DFT results

[rev-vdW-DF2] inward transport of hydrogen atoms at the (110)-oriented tungsten surface, H at 1.8 at./nm², from its strongest binding site on the surface to its strongest within 2.15 Å below it: energy barrier for the entire pathway, neglecting zero-point vibrational energy = 1.78 eV, zero-point energy correction to the barrier = 0.04 eV, kinetic prefactor (300 °C) = 8.5e+12 s⁻¹
[HSE06 on r2SCAN geometries] reduced-density amorphous InGaZnO4 (ρ = 5.53 g cm⁻³), Zn atom (bonded to 4 O at 1.87 to 2.06 Å), sample 1, generated by quenching, no defect introduced (remark: such values missed their lab check; a learned potential made the glass): C_Q(⁶⁷Zn) = 22.9 MHz